Calculated properties

HgCdP4N8 [P-4, #81] (species: N2) was studied in DFT (r2SCAN), where its energy to give off N2 equals 0.56 eV per molecule and its mass that the first step gives off as N2 equals 3.4 %.

Fe8N7 [R-3m, #166] (species: N2) was studied in DFT (r2SCAN), where its energy to give off N2 equals 0.48 eV per molecule and its mass that the first step gives off as N2 equals 15.4 %.